Calculated properties

- TaNiB$_{2}$ (#62), (210) face, ISPIN = 1: r2SCAN+rVV10 surface energy 3.18 J/m2
- Cu$_{2}$InGaTe$_{4}$ (#82), (101) face: r2SCAN+rVV10 surface energy 0.54 J/m2
- Ta$_{2}$Mo$_{3}$Si (#194), (11$\bar{2}$2) face: r2SCAN+rVV10 surface energy 3.03 J/m2
- U$_{2}$Ru$_{5}$In (#55), (031) face: r2SCAN meta-GGA surface energy 1.62 J/m2
- L12 YPd$_{3}$ (#221), (110) face: r2SCAN meta-GGA surface energy 1.63 J/m2
- Hg$_{2}$InBi$_{5}$ (#8), (31$\bar{2}$) face: r2SCAN+rVV10 (remark: perhaps lowered by a distortion) surface energy 0.40 J/m2
- TbPdAs (Pnma), (101) surface: r2SCAN meta-GGA surface energy 1.28 J/m2
- Al$_{32}$Sb$_{16}$AsP$_{15}$ (#82), (121) face: r2SCAN meta-GGA surface energy 0.88 J/m2
- PdRh$_{2}$Nb$_{4}$Te$_{12}$ (#12), (40$\bar{3}$) face: r2SCAN+rVV10 surface energy 0.29 J/m2
- Pd13B2 (P-1), (1-10) surface: r2SCAN meta-GGA surface energy 1.70 J/m2
- MnPtSb (#216), (110) face: r2SCAN meta-GGA surface energy 1.12 J/m2
- Tl$_{8}$HfTi$_{7}$W$_{8}$O$_{40}$F$_{8}$ (#8), (010) face: r2SCAN meta-GGA surface energy 0.63 J/m2
- KCaNb$_{2}$O$_{6}$ (#65), (110) face: r2SCAN+rVV10 (remark: perhaps lowered by a distortion) surface energy 1.27 J/m2
- Sc3TlN(111) slab (Pm-3m): r2SCAN+rVV10 surface energy 1.96 J/m2
- perovskite YScO$_{3}$, (121) face: r2SCAN+rVV10 surface energy 1.56 J/m2
- TiMoRe$_{2}$ (#225), (221) face: r2SCAN+rVV10 surface energy 3.88 J/m2